DFT results

| Compound | Symmetry | System | Functional | Remark | Result |
|---|---|---|---|---|---|
| tetragonal BeI2 | I41/acd | for T = 300 K | r2SCAN+rVV10 | - | phonon frequency at 50% of cumulative κ_lat (grain size 100 nm) 24 cm^-1; phonon frequency at 90% of cumulative κ_lat (grain size 100 nm) 88 cm^-1 |
| La3NiAlS7 | P63 | at 300 K | r²SCAN | - | median free path of the heat carriers 48 nm; thermal-conductivity-weighted median phonon group velocity 2.5 km s⁻¹; median τ of heat-carrying phonons 15 ps |
| monoclinic SiTe2 | P21/c | - | r2SCAN+rVV10 and r2SCAN | - | position of the strongest infrared absorption band 331 cm^-1; infrared intensity IIR of the strongest IR-active phonon 234 km/mol; total infrared intensity 636 km/mol; highest infrared-active longitudinal optical mode frequency 402 cm^-1 |
| monoclinic LiSmP4O12 | C2/c | - | r²SCAN | without LO-TO splitting | highest phonon wavenumber at q = 0 (without LO–TO splitting) 1319 cm^-1 |
| tetragonal Ba2MnTaO6 | I4/mmm | - | r2SCAN+U | - | u_rms of O along c at 298 K 0.087 angstrom; O RMS displacement ⊥ c at 298 K 0.078 angstrom |
| tetragonal Cu2InAlTe4 | I-4 | - | r2SCAN + spin-orbit coupling | The undoped crystal's own electrons and holes change the coefficient by 10 μV/K or more up to 10¹⁸ per cm³ at 900 K, and the second set's often at heavier doping and lower temperature too. Those values hang on the gap, and on giving electrons and holes the same relaxation time. r2SCAN usually makes a gap too narrow. HSE06 gives these bands a gap of 1.34 eV | a-axis electrical conductivity per relaxation time σ/τ of the undoped material at 600 K 0.0015 ×10¹⁸ per Ω m s; a-axis electrical conductivity per relaxation time σ/τ of the undoped material at 900 K 0.045 ×10¹⁸ per Ω m s; σc/τ (undoped, 600 K) 0.0012 ×10¹⁸ per Ω m s; σc/τ (undoped, 900 K) 0.035 ×10¹⁸ per Ω m s |
| monoclinic SrNb2O6 | - | - | r²SCAN | - | root mean square displacement (RMSD) of O along the crystallographic a axis at 298 K 0.080 angstrom; b-axis RMS displacement of O at 298 K 0.082 angstrom; u_rms of O along c at 298 K 0.082 angstrom |
| RbSnIO6 | P6322 | at 300 K | r²SCAN | - | upper cut-off frequency enclosing 50% of the integrated spectral thermal conductivity κ(ω) 58 cm^-1; upper cut-off frequency enclosing 90% of the integrated spectral thermal conductivity κ(ω) 205 cm^-1 |